Computed values

Within GW (G0W0 from r2SCAN), BaGe3Te4 in Pm is found to have a calculated band gap Eg of 0.8 eV.